First-principles data

* gaseous La(vinyl)3⁺, doublet, rearranged, cation of: trivinyllanthanum: ωB97X-D3(BJ) Hirshfeld atomic charge of La 1.03 e, Hirshfeld atomic spin population of lanthanum 0.27
* gaseous LaCl3(py)⁻, doublet, anion of: trichloro(pyridine)lanthanum: ωB97X-D3(BJ) Hirshfeld atomic charge of La 0.69 e, Hirshfeld atomic charge of each Cl -0.40 e, Hirshfeld fragment charge, pyridine -0.48 e, Hirshfeld atomic spin population of lanthanum 0.05, Hirshfeld atomic spin population of each Cl 0.00, Hirshfeld spin population on the pyridine ligand 0.94